Q: What does DFT-LDA give for B4SbAs3 (P-43m, No. 215) (remark: doubtful: it includes the strain energy of another functional's geometry)?
A: The mixing energy relative to BAs and BSb in the F-43m structure is 50.65 meV per atom.